With r2SCAN+rVV10, we obtain for YRh3Si2 (space group Cccm) a heat of formation of -1.1 eV atom⁻¹.
Calculations on LiCu3Zn2 (space group P-62m) with r²SCAN yield a heat of formation of -0.1 eV atom⁻¹.
With r2SCAN+rVV10, we obtain for Li3AgTe2 (space group P-4m2) a heat of formation of -0.9 eV atom⁻¹.
With r2SCAN+rVV10, we obtain for In11Ta4F24 (space group P-1) a heat of formation of -2.5 eV atom⁻¹.
Calculations on CsPdTlSb2 (space group Cmcm) with r2SCAN+rVV10 yield a heat of formation of -0.4 eV atom⁻¹.
Calculations on sodium aluminum bromide (space group Cmcm) with r2SCAN+rVV10 yield a heat of formation of -1.4 eV atom⁻¹.
Calculations on Li8B18O (space group P-3m1) with r²SCAN yield a heat of formation of -0.4 eV atom⁻¹.
Calculations on RuIrInSn3 (space group R3m) with r²SCAN yield a heat of formation of -0.2 eV atom⁻¹.